First-principles data

[SCAN] CoPtSi4 [P4/mmm] (remark: doubtful: it includes the strain energy of another functional's geometry): CoSi2–PtSi2 mixing energy (Fm-3m endmembers as reference) = -6.423 meV per atom